Simulation summary

According to PBEsol, WCo5 (Cmmm, no. 65) (+2.4% biaxial strain in the (001) plane, other dimensions held) has a calculated bandgap energy of 0.00 eV.
According to optB88-vdW, a sheet of WMoS3Te (+0.8% biaxial strain in its plane) has a reciprocal of the direction-averaged inverse hole effective mass of 2.551 m₀.
According to PBEsol, Hf2ZrFe4Ge4 (Immm, no. 71) has a lattice parameter a of 3.836 angstrom, a unit-cell parameter b of 6.597 angstrom, a c of 12.76 angstrom, a theoretical density of 9.895 g/cc and a mean nearest-neighbour distance of 2.473 angstrom.
At the B3PW91 level, ordered MgTe0.2Se0.8 (Immm, no. 71) (-1% biaxial strain in the (100) plane) shows a calculated bandgap energy of 2.19 eV.
According to HSE06, V2OH2F2 (C2/c, no. 15) has a net magnetization of 0.57 μB/atom.
According to MS1, IrSn2 (Fm-3m, no. 225) (-1.5% biaxial strain in the (110) plane) has a density of states N(E) averaged over approximately EF ± 0.2 eV of 0.399 states/eV per atom, a ⟨vF⟩ of 7.827 10⁵ m/s, a ΔE vs. the undeformed cell of 5.151 meV per atom and an avg. in-plane stress (+ = tension) of -2.382 GPa.
According to r²SCAN, Mo3Ag4Cu (P2/m, no. 10) has a ⟨d⟩ from the Mo site to its 12 NNs of 2.849 angstrom.
At the HSE06 level, MnPd3Co3Pt (P4mm, no. 99) (on the lattice of MnFe3Co3Pt) (remark: doubtful: it relaxed to a cell whose proportions differ from the given one's by over 8%) shows a density of states N(E) averaged over approximately EF ± 0.2 eV of 0.308 states/eV per atom, a DOS spin polarization near EF of -21.59 % and a largest on-site spin moment of 4.209 Bohr magnetons.
At the LDA level, Bi3SbS3 (P2_1/m, no. 11) (+2% biaxial strain in the (100) plane) shows a reciprocal of the direction-averaged inverse hole effective mass of 0.341 m₀.
According to vdW-DF3-opt2, NbTe2 (P6_3/mmc, no. 194) (-1% biaxial strain in the (0001) plane) has a density of states N(E) averaged over approximately EF ± 0.4 eV of 0.670 states/eV per atom.
At the HSE06 level, Ga2AlAs2Sb (P3m1, no. 156) shows a calculated bandgap energy of 0.24 eV.
At the MEAM (force field) level, VNi7 (Fm-3m) (+3% biaxial strain in the (001) plane) shows a ΔE vs. the undeformed cell of 17.33 meV per atom and an avg. in-plane stress (+ = tension) of 8.383 GPa.
At the PET-MAD-S 1.6 (machine-learned potential) level, K3Mg2F7 (I4/mmm, no. 139) shows a lowest q = 0 optical phonon frequency ν_opt (minus sign if imaginary) of 83.61 cm⁻¹.
At the v2-sregTM level, Hf2CAs (P6_3/mmc, no. 194) (-1% biaxial strain in the (0001) plane) shows a density of states N(E) averaged over approximately EF ± 0.2 eV of 0.491 states/eV per atom.
At the SevenNet-0 (machine-learned potential) level, NaMgAsO4 (I-4, no. 82) shows a bulk modulus B of 42 GPa.
At the MACE-MPA-0 (machine-learned potential) level, SrPtO3 (Imma) shows a shear modulus (VRH average) of 25.72 GPa, an E_VRH of 72.64 GPa, a Poisson's ratio νH in the Hill approximation of 0.412, an aggregate compressional wave velocity VP of 4.531 km/s, a speed of sound (shear waves, polycrystal) of 1.754 km/s and a Debye characteristic temperature from elastic data of 251.0 K.
At the PBEsol level, Mg4Sn2S3Se3 (Cm) shows a bulk modulus B of 62 GPa.
According to HSE06, Ag2Nb2SeS5 (Cm) (at 3 GPa) (remark: doubtful: the average over energy may be far from the value at the Fermi level itself, and can even change the other way) has a density of states N(E) averaged over approximately EF ± 0.2 eV of 0.327 states/eV per atom.
According to r²SCAN, Li4Tl2Al2Se3S5 (P1, no. 1) has an electron band mass of 0.40 m₀.
At the PBEsol level, CaSrTi2O6 (I-42m, no. 121) (at 4 GPa) shows a cell volume per atom of 11.1 Å³/atom.
According to HSE06+D3, C6H6S6 (P2_1/c, no. 14) (+0.8% uniaxial strain along [010]) has a calculated bandgap energy of 3.54 eV.
At the r²SCAN level, PbSbAsO6 (P312, no. 149) shows a reciprocal of the direction-averaged inverse hole effective mass of 0.643 m₀, a shear modulus (VRH average) of 53.62 GPa, an E_VRH of 139.8 GPa, a C11 of 262.9 GPa and a C12 of 123.2 GPa.
According to HSE06, Bi2PS2 (C2/m, no. 12) has a photon energy at which the absorption coefficient reaches 10 μm⁻¹ of 1.875 eV, a reflectivity R(λ = 589 nm) of 39.70 %, an optical constant n at 589 nm of 4.290, an imaginary refractive index (589 nm) of 0.686, an optical constant n at 193 nm of 1.053 and an imaginary refractive index (193 nm) of 2.297.
According to PET-OMat-S (machine-learned potential), W5Mo7 (P2/m) (+2% biaxial strain in the (001) plane, other dimensions held) has a ΔE vs. the undeformed cell of 23.12 meV per atom and an avg. in-plane stress (+ = tension) of 11.08 GPa.